DFT results

| Compound | Symmetry | System | Method | Remark | Result |
|---|---|---|---|---|---|
| Au3 Cu1 La2 Sb4 | P-4m2, #115 | - | r2SCAN meta-GGA | - | density 9.549 g/cm³; mean distance to the nearest neighbour 2.840 Å; lattice constant a 4.821 Å; lattice constant c 10.62 Å; mean distance from the Sb site to its first shell of neighbours 2.746 Å |
| N8 Si5 Zr1 | I-4, #82 | - | DFT (PBEsol) | - | volume 10.5 Å³/atom |
| ordered WPtS1.5Se2.5 | Pm, #6 | - | r²SCAN+rVV10 | - | volume 20.6 Å³/atom |
| Ba2MnWO6 | I4/mmm | - | PBEsol+DMFT | not the ground state | calculated band gap 2.29 eV |
| Ga3Al3N4As2 | P3m1 | - | MACE-MPA-0 (machine-learned potential) | - | volume 14.2 Å³/atom |
| F6 Mo1 Ra1 | R-3m, #166 | +2% (11-20) biaxial strain | HSE06 hybrid DFT | - | calculated band gap 2.22 eV |
| Ge2 Mo1 Ti2 | P4/mbm, #127 | - | PET-OMAD-S (machine-learned potential) | without LO-TO splitting | highest zone-center phonon 340 cm-1 |
| Be1 Mn1 Se2 | P-4m2, #115 | magnetic configuration: parallel | DFT (PBEsol) | - | lattice constant a 3.796 Å; lattice constant c 5.678 Å; density 4.503 g/cm³; mean distance to the nearest neighbour 2.317 Å |